{"formula": "monoclinic Ga2O3", "case": "complex formed by a substitutional C impurity at the O site and a substitutional C impurity at the O site, charge -1, at a 3-fold site of O, Ci but nearly C2h symmetry, atom: one of the defect's two C, with 1 C and 3 Ga as neighbours", "xc": "r²SCAN", "on-site force constant (stiffest axis, with all other atoms held) [eV/Å²]": 32.5, "on-site force constant (middle axis, with all other atoms held) [eV/Å²]": 23.4, "on-site force constant (softest axis, with all other atoms held) [eV/Å²]": 16.9}
{"formula": "electron-induced loss of a singly charged bromine cation from gas-phase SiCl3Br leaving neutral SiCl3 and 2 free electrons", "xc": "CCSD(T)//ωB97X-D3(BJ)", "remark": "not checked against measurements", "thermochemical threshold energy at 0 K [eV]": 15.59}
{"formula": "gaseous NbF3", "xc": "PBE0-D3(BJ)", "remark": "a ground state's spin is unsure", "energy of the broken-symmetry singlet relative to the triplet [kJ/mol]": 15.4}
{"formula": "La-doped ZnO (P63mc, 6.25% of Zn sites substituted, 2.6×10²¹ cm⁻³)", "case": "neutral dopants in a periodic supercell, undoped r2SCAN lattice parameters, without SOC", "xc": "r²SCAN", "remark": "not checked against measurements", "number of free electrons per dopant": 1}
{"formula": "a free-standing (100) film of 5 cation layers cut from body-centred tetragonal (P42/mnm) AlN", "case": "indexed on a 5.3 × 5.3 × 3.1 Å cell, bare", "xc": "HSE06 on r2SCAN+rVV10 geometries", "remark": "not checked against measurements", "surface energy (mean of both faces) [J/m2]": 1.7, "energy relative to the bulk wurtzite (P63mc) phase [meV per cation]": 406.0, "energy of the crystal that it was cut from relative to the bulk wurtzite (P63mc) phase [meV per cation]": 66.8, "magnitude of the difference between its faces' vacuum levels [eV]": 0.00}
{"formula": "SiO2 model cluster Si(OSiH3)3-OH at the second transition state of its silicon–oxygen bond scission by H2SO4 in aqueous medium", "case": "3 further explicit waters, etchant at 1 mol/L, its parts already together, associative path; at this point: Si-O breaks and H transfer", "xc": "ωB97M-V/SMD//B3LYP-D4", "Si-O Wiberg bond order (bond to the leaving group)": 0.24, "intrinsic atomic orbital charge on the central Si [e]": 1.88, "intrinsic atomic orbital charge on the leaving O [e]": -0.72}
{"formula": "H-covered Si(110)", "case": "reaction H* + H* → H2(g) (recombinative desorption) at two bonded surface atoms (Si-H and Si-H), 1.25 nm² cell", "xc": "r2SCAN+rVV10", "remark": "not checked against measurements", "reaction energy (to the separated products) [eV]": 2.28, "reaction energy (to the adsorbed products, before desorption) [eV]": 2.23, "desorption energy of the gaseous product [eV]": 0.05}
{"formula": "IrAl", "sg": "Pm-3m", "case": "interstitial S, most stable site, S next to 2 Al and 3 Ir", "xc": "r²SCAN", "remark": "the real crystal is probably full of vacancies, unlike this ideal one", "shortest S-Al distance [Å]": 2.07, "shortest S-Ir distance [Å]": 2.14, "distance of S from the nearest ideal Ir site [Å]": 1.58}
{"formula": "GaN", "case": "substitutional As impurity at the Ga site, direction-averaged value for charge-neutral defects", "xc": "HSE06 (partly with r2SCAN force constants) + T-matrix and Boltzmann transport", "remark": "the same calculation in r2SCAN missed its lab check", "threshold defect concentration (lowering the lattice thermal conductivity at 300 K by 10%) [cm⁻³]": 6.2e+18, "threshold defect concentration (lowering the lattice thermal conductivity at 300 K by 50%) [cm⁻³]": 9.5e+19}
{"formula": "elementary step CH3CH2CH2CH2* + * → CH3CH2CH2CH* + H* on Ru(10-11)", "xc": "harmonic transition-state theory on r2SCAN+rVV10//rev-vdW-DF2", "remark": "the same calculation in rev-vdW-DF2 missed its lab check on barriers", "log10 of the forward rate constant in s⁻¹ (200 °C)": 9.8, "log10 of the forward rate constant in s⁻¹ (300 °C)": 10.4, "log10 of the forward rate constant in s⁻¹ (400 °C)": 10.8, "log10 of the backward rate constant in s⁻¹ (300 °C, per site at unit coverages)": 5.4}
{"formula": "bare Cu(111)", "case": "reaction MoO2Cl2 → MoO2Cl* + Cl* at a full inhibitor layer of ethanol (bound by EtOH → C2H5O* + ½ H2; 4.7 per nm²), 1.48 nm² cell, gas at 10 Pa", "xc": "transition-state theory on r2SCAN+rVV10", "remark": "not checked against measurements; with estimated vibrations", "log10 of the prefactor of the reaction from the adsorbed state in s⁻¹ (400 °C)": 13.2, "log10 of the rate constant of the reaction from the adsorbed state in s⁻¹ (400 °C)": 11.7}
{"formula": "the reaction SiI3N(C(CH3)(NCH3))(CH3)* → SiI2N(C(CH3)(NCH3))(CH3)* + I* on Ni-terminated δ-Ni2Si(100) (axes b < a < c)", "xc": "optB88-vdW//rev-vdW-DF2", "remark": "the same calculation in rev-vdW-DF2 missed its lab check; a lower, chelated state may have been missed", "activation barrier from the adsorbed reactant [eV]": 0.18}